[LDA] In3 N4 Y1 (Pm3̄m), point defect V_Y⁰, 32-atom simulation cell: mean outward relaxation of the nearest neighbours around the defect = 0.060 Å, displacement d_max of the most displaced host atom = 0.065 Å
[LDA] Cr1 Si1 Te3 (R3̄), freestanding sheet, 2-layer-thick film: VBM depth below vacuum = 5.23 eV
[HSE03] Ge1 Hf2 N8 Si2 Sn1 (Pm) (remark: doubtful: it includes the strain energy of another functional's geometry): mixing energy relative to GeSn₃Si₂N₈ and GeHf₃Si₂N₈ in the Pm structure = -5.701 meV per atom
[r2SCAN] C1 N2 Nb1 Zr2(010) surface (Imm2), 9.0 Å thick film: work function Φ = 2.59 eV
[PET-MAD-S 1.6 (machine-learned potential)] As2 Be1 Ge1(112̄0) surface (R3m), 7.6 Å thick film: surface energy = 0.85 J/m2
[PBE] Pb2Si3C5 (C2), (100) surface, 3.7 Å film: CBM depth below vacuum = 3.66 eV
[PBEsol] Hg3 S1 Se1 Te2 Zn1 (Cm): ρ_calc = 7.441 g/cc, mean NN distance = 2.565 Å, a-axis length = 14.48 Å, b-axis length = 4.311 Å, c = 7.509 Å, interaxial angle β in the conventional cell = 100.3 deg
[r2SCAN+rVV10] SnGeO2 (P4/nmm), neutral Li interstitial, 32-atom cell, from the pure elements (remark: doubtful): formation enthalpy = 0.77 eV